Calculated properties

Ta at the coincidence interface of Cu(001) with TiN(001), one solute atom per 0.83 nm², matched at 13:9 surface cells, rotated by 33.7°, TiN strained by 1.5% and 1.5% by GGA-PBEsol (remark: not checked against measurements; an idealized interface, with no sites tried inside the TiN) -> E_seg at the most favorable segregation site, relative to a substitutional site in bulk Cu (negative if bound) -1.39 eV
Zn at the Cu(111)/Al-terminated wurtzite AlN(0001) coincidence interface, area per solute 0.72 nm², supercell with 13:9 surface cells, rotation angle 13.9°, in-plane strains in AlN of -2.2% and -2.2% by r²SCAN (remark: not checked against measurements; an idealized interface, with no sites tried inside the AlN) -> E_seg at the most favorable segregation site, relative to a substitutional site in bulk Cu (negative if bound) -0.01 eV
As at the Σ5 (310)[001] symmetric tilt grain boundary in fcc Cu, substituting on the most open Cu site, one solute atom per 0.81 nm² by r²SCAN (remark: this method missed its lab check) -> energy change on moving the solute from a substitutional site in bulk Cu to the segregation site -0.30 eV
Ni at the Cu(111)/Ti(0001) coincidence interface, interfacial solute density of one atom per 0.66 nm², 4:3 surface cells in coincidence at 30°, titanium layer strained by -0.6% and -0.6% by r²SCAN (remark: not checked against measurements; an idealized interface, with no sites tried inside the Ti) -> E_seg at the most favorable segregation site, relative to a substitutional site in bulk Cu (negative if bound) -0.31 eV
Pt at the coincidence interface of Cu(111) with Ta-terminated WC-type TaN(0001), one solute atom per 0.66 nm², matched at 4:3 surface cells, rotated by 30°, TaN strained by -0.6% and -0.6% by RPBE (remark: not checked against measurements; an idealized interface, with no sites tried inside the TaN) -> E_seg at the most favorable segregation site, relative to a substitutional site in bulk Cu (negative if bound) -0.43 eV
Na at the coincidence interface of Cu(111) with bcc Ta(110), substituting on the most compressed Cu site, one solute atom per 0.78 nm², matched at 14:10 surface cells, rotated by 10.2°, Ta strained by 3.1% and -2.7% by r²SCAN (remark: not checked against measurements; an idealized interface, with no sites tried inside the Ta) -> energy change on moving the solute from a substitutional site in bulk Cu to the segregation site 0.10 eV
Ta at the coincidence interface of Cu(111) with Ta-terminated trigonal Ta2N(0001), one solute atom per 0.72 nm², matched at 13:9 surface cells, rotated by 13.9°, Ta2N strained by -1.2% and -1.2% by r²SCAN (remark: not checked against measurements; an idealized interface, with no sites tried inside the Ta2N) -> E_seg at the most favorable segregation site, relative to a substitutional site in bulk Cu (negative if bound) -0.71 eV